Calculated properties

Crystal  Case  Functional  Remark  Result
bilayer GaS (parallel, AbbA BccB stacking)  registry given bottom first, anions in caps, symmetric dual-gate FET doping, electronic T = 300 K, frozen ions  LDA  not checked against measurements; rough if the carriers fill a light pocket  Fermi level minus the valence band maximum with 3×10¹³ holes per cm² 32 meV; Fermi level minus the valence band maximum with 1×10¹³ holes per cm² 64 meV; Fermi level minus the valence band maximum with 0.3×10¹³ holes per cm² 97 meV; Fermi level minus the conduction band minimum with 0.3×10¹³ electrons per cm² -61 meV; Fermi level minus the conduction band minimum with 1×10¹³ electrons per cm² -26 meV; Fermi level minus the conduction band minimum with 3×10¹³ electrons per cm² 15 meV
amorphous indium gallium zinc oxide with an atomic ratio of In:Ga:Zn = 2:1:1  O atom (bonded to 4 In at 2.07 to 2.63 Å), no defects, quench #5  HSE06 on r²SCAN geometries  such values missed their lab check; a learned potential made the glass  quadrupole coupling C_Q of ¹⁷O 2.80 MHz